Calculated properties

Formula	Space group	Functional	Calculated Eg [eV]
Br8CsIn2Tl	I-4	HSE06	4.1
Co2MoRh	Ama2	r2SCAN	0.0
GeNiSe3	C2/m	HSE06	1.8
EuGe2HfO7	C2	r2SCAN	0.0